- the reaction CH3OH* → CH3O* + H* on Rh(211) precovered with 1.7 (Cp) per nm², 1.78 nm² cell: optB88-vdW//rev-vdW-DF2 (remark: the same calculation in rev-vdW-DF2 missed its lab check on clean surfaces' barriers; the search may have missed a lower arrangement of the layer; the clean surface's cell may differ in width) coverage-induced shift of the transition-state energy from its clean-surface value, both relative to the gas phase 0.14 eV
- an antiparallel bilayer of Bi2Se3 in AbCaB CbAcB stacking, sites lettered from the bottom, anions in capitals: r2SCAN+rVV10 (remark: not checked against measurements) Δφ (electrostatic potential in vacuum, above minus below) 12.2 mV, average electrostatic potential at the top-layer atoms relative to the bottom-layer atoms 9.1 mV, 2D electron density lost by the bottom layer to the top layer -0.37 ×10¹² cm⁻²
- Ga₇AlAs₈ (F-43m), Ni_Al center, chemically ordered alloy: r2SCAN with HSE06 band edges (remark: spin-orbit coupling matters here, and is left out; less sure for a partly filled d or f shell; this method missed its lab check) (0/-) thermodynamic transition level above the valence band edge 0.50 eV, (0/-) thermodynamic transition level below the conduction band edge 0.98 eV
- cubic rocksalt (B1) AlN with indium and gadolinium substituting 4.17% and 4.17% of the cations, respectively, relaxed lattice parameters and positions (zero stress), one Al₄₄In₂Gd₂N₄₈ SQS, no configurational averaging: r2SCAN+rVV10 (remark: this method missed its lab check) energy relative to the wurtzite-type (B4) structure 389.6 meV per formula unit
- rearranged model of NH₂- and NH-bearing amorphous Si₃N₄ with HCl adsorbed at an areal density of 0.9 nm⁻², surface unit cell of 1.16 nm²: r2SCAN+rVV10 (remark: a rebuilt layer, which a real surface needn't reach; one patch of a glass that a learned potential made; the starting surface has a lower form) mean QTAIM (Bader) atomic charge in the starting surface, surface N subsequently bonded to 1 added H -2.41 e, average Bader charge on surface N atoms with 1 added H, after surface modification -2.04 e
- bare AlN(10-10), band of the antisymmetric Al-N stretch of N bonded to three Al and Hf (the 3rd highest in wavenumber of 3 such; one mode per cell) at the reacting site after the step Hf(NMe2)4 → Hf(NMe2)3* + NMe2*, 0.9 nm² cell: r2SCAN+rVV10 (remark: not checked against measurements; the product may have lower forms) IR band intensity per simulation cell (electric field along the surface normal) 2.3 km/mol
- the aqueous cleavage of the Si-N bond of Si(OSiH3)3-NHSiH3 (a cluster model of silicon oxynitride) by H3PO4 with H3O⁺, 3 further explicit waters, etchant at 1 mol/L, its parts already together, associative path: ωB97M-V/SMD//B3LYP-D4 (remark: this method missed its lab check; ωB97M-V's Si-N barriers are far below those from measured etch rates) contribution of the gas-phase electronic energy to Δ‡G at T = 25 °C -74.8 kJ/mol, continuum solvation contribution to the Gibbs energy of activation at 25 °C 25.3 kJ/mol, vibrational zero-point term in the activation Gibbs energy at T = 25 °C 20.7 kJ/mol, thermal enthalpy contribution to the Gibbs free energy of activation at 25 °C -2.6 kJ/mol, entropic contribution (−TΔS‡) to the Gibbs free energy of activation at 25 °C 69.0 kJ/mol
- isolated Mn adatom at the A-type step (square microfacet) of Ti(0001): DFT-PBEsol (remark: the same calculation in r2SCAN+rVV10 missed its lab check on barriers; the adatom is metastable, as it's lower once it enters or rearranges the surface; it may sink or react before it hops; functionals disagree on its spin) upper-terrace diffusion barrier (hopping) 0.095 eV, activation energy for hopping down over the step edge, starting at the upper edge 0.215 eV, ES barrier for descent by hopping, E_saddle(step) − E_saddle(terrace) -0.113 eV, step-descent barrier by exchange, from the upper step edge 0.215 eV, Ehrlich–Schwoebel barrier for exchange (step-descent saddle energy minus terrace saddle energy) -0.113 eV
- H-passivated InN(0001), except at the reaction site, reaction SiH2Cl2(g) + NH2* → NH(SiH2Cl)* + HCl(g) (exchange with a surface group; the two bonds swap partners) at a surface In atom, θ_H = 0.75 ML, neighbouring In site occupied by H, cell area 1.30 nm²: rev-vdW-DF2//r2SCAN+rVV10 (remark: not checked against measurements; the surface rearranged as it relaxed) E_ads of the unreacted molecule (negative = bound) -0.55 eV, reaction energy from separated reactants to separated products 0.08 eV, reaction energy from separated reactants to adsorbed products, before desorption -0.08 eV, energy needed to release the adsorbed product into the gas phase 0.16 eV
- non-crystalline HfO₂ carrying 6.7 fluorine atoms per nm² of surface, Si atom (bonded to 3 C and Cl) of intact adsorbed SiMe3Cl, surface coverage 0.84 nm⁻²: PBEsol ΔSCF on r2SCAN+rVV10 geometries (remark: not checked against measurements; one small patch, and a learned potential made the glass; the surface is metastable, as it has a lower form) ΔBE(Si 2p3/2) vs. Si bonded to 3 C and 1 Cl in Me3SiCl(g) 0.23 eV
- gaseous GaFBr2, name: dibromofluorogallium: binary-encounter-Bethe (BEB) theory on G0W0 levels//ωB97X-D3(BJ) (remark: not checked against measurements) position of the maximum in the electron ionisation cross-section 75 eV
- Co transport along the (11-22)/[1-100] symmetric tilt grain boundary in hexagonal close-packed Ru: DFT-r2SCAN (remark: this method missed its lab check) E_seg relative to the most stable bulk Ru site (negative = bound) -0.16 eV
- hydroxylated rutile-SnO₂(110) carrying 4.7 terminal OH nm⁻² and 4.7 bridging OH nm⁻², reaction O-H* + TiCl4 → O-TiCl3* + HCl (first ligand exchange), surface cell area 1.29 nm²: transition-state theory on rev-vdW-DF2//r2SCAN+rVV10 (remark: r2SCAN+rVV10 missed its lab check on barriers; sensitive to the slab's thickness; the saddle may be that of another motion) base-10 logarithm of the per-site rate (s⁻¹, per free site) of barrier crossing from the gas at 1 Torr and 100 °C 4.5, base-10 logarithm of the per-site rate (s⁻¹, per free site) of barrier crossing from the gas at 1 Torr and 200 °C 4.1, base-10 logarithm of the per-site rate (s⁻¹, per free site) of barrier crossing from the gas at 1 Torr and 300 °C 3.8, base-10 logarithm of the per-site rate (s⁻¹, per free site) of barrier crossing from the gas at 1 Torr and 400 °C 3.6, log k (base 10, s⁻¹) relative to an intermediate as the starting state, T = 100 °C 5.2, log k (base 10, s⁻¹) relative to an intermediate as the starting state, T = 200 °C 7.2
- H₂O₂/HCl(aq) oxidation of GeH₃-H (Ge-H bond), 3 extra explicit H2O, preassociated etchant at 1 mol/L, concerted oxidation: r2SCAN-D4/SMD//B3LYP-D4 (remark: this method missed its lab check) Gibbs free energy of the reactant complex relative to the separated reactants at 25 °C 23.4 kJ/mol, ΔG‡ relative to separated reactants (Ge-O and H-O forming, Ge-H and O-O breaking, 25 °C) 77.5 kJ/mol, Gibbs energy ΔG of the post-reactive complex relative to the reactants at infinite separation (25 °C) -358.3 kJ/mol
- amorphous indium gallium zinc oxide with an atomic ratio of In:Ga:Zn = 3:2:1, O atom (neighbours Ga at 1.89 Å (which has 4 O), Zn at 1.93 Å (4 O), In at 2.09 Å (6 O)), pristine structure from quench run 5, 1 eV line broadening, absolute energy scale set by the measured peak of ZnO: r2SCAN with half a core hole (remark: not checked against measurements; a learned potential made the glass) absolute height of the 1st of 4 peaks in the oxygen K-edge absorption spectrum 1.18 Mb, absolute height of the 2nd of 4 peaks in the oxygen K-edge absorption spectrum 0.90 Mb, O K-edge absorption cross section at the 3rd of 4 peaks 0.79 Mb, oxygen K-edge X-ray absorption cross section at peak 4 of 4 0.81 Mb
- reaction CH3C(C)CH* → CH3CC* + CH* on θ-CuAl2(101): non-spin-polarized r2SCAN+rVV10//rev-vdW-DF2 in VASP (remark: the same calculation in rev-vdW-DF2 missed its lab check; these minima needn't be the lowest) forward barrier height from the neighboring reactant-side minimum to the saddle point 1.136 eV, activation energy for the back reaction from the local minimum just after the saddle point 0.321 eV